When gaseous InHI2 (name: hydridodiiodoindium) is calculated with ωB97M-V//ωB97X-D3(BJ), the energy change of the cation on relaxation from the neutral geometry is -0.61 eV and the ΔE for anion relaxation from the neutral equilibrium structure is -1.20 eV.

When gaseous InCl(NEt2) (name: chloro(diethylamido)indium) is calculated with ωB97M-V//ωB97X-D3(BJ) (remark: the ion is at best metastable), the energy change of the cation on relaxation from the neutral geometry is -1.49 eV.